DFT results

formula	symmetry	method	result
Sn$_3$B$_4$O$_9$	P2$_1$/c	r2SCAN	tin 5s occupation number per atom 1.6; Sn 5s-band center vs. VBM (occupied states) -4.04 eV; tin 5p occupation number per atom 1.1; Sn 5p-band center vs. VBM (occupied states) -3.06 eV; boron 2p occupation number per atom 1.1; B 2p-band center vs. VBM (occupied states) -6.71 eV
Y$_6$GeTe$_3$S$_2$	C2/m	r²SCAN+rVV10	plasma frequency ω$_p$ 3.49 eV; r.m.s. Fermi speed 5.63 ×10⁵ m/s; ρλ 23.4 ×10⁻¹⁶ Ω m²; minimum plasma energy ħω_p 2.41 eV; max. plasma freq. 3.95 eV; ρλ along the most favorable axis 18.4 ×10⁻¹⁶ Ω m²
LuBi3O6	R-3	HSE06	computed band gap 3.45 eV
Au$_3$SbTe	R3m	r²SCAN+rVV10	opaque-surface solar absorptance α$_{sol}$ 59 %; fraction of daylight transmitted by a 10-nm-thick film 24 %; width of the hyperbolic region 0.00 eV; average interband contribution to Im(ε) in the 800–2500 nm range 4.6
Ti5VC5	C2/m	r2SCAN	R at λ = 450 nm 46 %; R at λ = 550 nm 46 %; R at λ = 633 nm 50 %; R at λ = 650 nm 51 %
Rb$_2$PoTe$_3$O$_{12}$	R-3m	r2SCAN	average volume per atom 15.8 Å³ per atom
Sc$_2$RhGa$_2$	C2/m	r2SCAN	Im ε$_{inter}$ at ħω = 3 eV 12; Im ε$_{inter}$ at ħω = 5 eV 9.0
Fe$_8$Al	I4/mmm	r2SCAN	net magnetization 2.29 μ_B/atom